Calculations on aqueous Si–O scission in a Si(OH)F2-OSiH3 cluster used to model SiO2 (H2O as the attacking species, H2PO4⁻ as the assisting anion) (3 additional explicit H₂O, etchant at 1 mol L⁻¹, associative reaction path) with ωB97M-V/C-PCM//B3LYP-D4 (remark: this method missed its lab check; the change with temperature is unreliable) yield a log10 k (Eyring, per bond, k in s⁻¹, 80 °C, 1 M etchant) of 6.3 and a log10 k (Eyring, per bond, k in s⁻¹, 160 °C, 1 M etchant) of 5.7.

Calculations on the oxidation of the Ge–Si bond in the SiGe cluster model Ge(SiH3)(OH)2-SiH3 by HO2⁻ in water (4 additional explicit water molecules, 1 M etchant, stepwise oxidation) with PBE0-D3(BJ)/SMD//B3LYP-D4 (remark: this method missed its lab check; the change with temperature is unreliable; ωB97M-V's barriers for Ge and SiGe are far above those from measured etch rates) yield a log10 k (Eyring, per bond, k in s⁻¹, 80 °C, 1 M etchant) of 8.1.

With ωB97M-V/C-PCM//B3LYP-D4, we obtain for the oxidation of the Ge–Si bond in the SiGe cluster model Ge(SiH3)(OH)2-SiH3 by HOCl in aqueous solution (3 additional explicit water molecules, 1 M etchant, stepwise oxidation) (remark: this method missed its lab check; the change with temperature is unreliable; ωB97M-V's barriers for Ge and SiGe are far above those from measured etch rates) a log10 k (Eyring, per bond, k in s⁻¹, 80 °C, 1 M etchant) of 1.4.

Calculations on the aqueous cleavage of the Si-H bond of Si(SiH3)(CH3)(OH)-H (a cluster model of silicon with carbon) by HF (3 additional explicit H₂O, etchant at 1 mol L⁻¹, associative reaction path) with PBE0-D3(BJ)/SMD//B3LYP-D4 (remark: this method missed its lab check; the change with temperature is unreliable) yield a log10 k (Eyring, per bond, k in s⁻¹, 80 °C, 1 M etchant) of 1.1.